Crystal	Space group	Functional	Result
CeS3	Cmcm, #63	r²SCAN+rVV10	E_exf 15.7 meV/Å^2; exfoliation energy per atom 43 meV atom⁻¹; exfoliation energy from a more stable stacking 17.7 meV/Å^2; ionisation energy I of the free-standing layer 6.42 eV
SnSO4	Pnma	r²SCAN+rVV10	E_exf 44.9 meV/Å^2; exfoliation energy per atom 142 meV atom⁻¹; exfoliation energy of the unrelaxed monolayer 59.3 meV/Å^2
GaZnBa2	R3m, #160	r²SCAN+rVV10	E_exf 34.7 meV/Å^2; exfoliation energy per atom 155 meV atom⁻¹; single-layer electronic density of states at the Fermi energy 0.84 per eV per atom; work function of the layer 2.48 eV; net magnetic moment of the monolayer 0.54 μB per formula unit
PdSrBaSi	R3m, #160	r²SCAN+rVV10	E_exf 36.5 meV/Å^2; exfoliation energy per atom 149 meV atom⁻¹; work function of the layer 2.71 eV; layer thickness between outermost atomic planes 3.90 Å; monolayer strain on release from the crystal 2.3 %